Calculated properties

| Crystal | System | Functional | Remark | Average bond length for the stretching mode [Å] |
|---|---|---|---|---|
| α-cristobalite SiO2(101) slab bearing 4.9 single silanols (≡Si-OH) per square nanometer of surface | band of the antisymmetric Hf-Cl stretch of Cl bonded to Hf (one mode per cell) at the reacting site after the step Ga-O-H* + HfCl4 → Ga-O-HfCl3* + HCl (earlier: GaMe3 binds at O-H and loses Me as CH4, then H2O replaces the grafted group's Me with OH, releasing CH4 (twice)), 1.6 nm² supercell | DFT-PBEsol | another conformer than in r2SCAN+rVV10; the product may have lower forms | 2.357 |